DFT results

HSE06 hybrid DFT predicts that an interstitial O2 molecule in amorphous InGaZnO4 of low density (4.75 g/cm³) (mean over sites beside voids) (remark: a learned potential made the glass; not checked against measurements, and a related check on crystals missed) has an effective correlation energy U of 0.50 eV.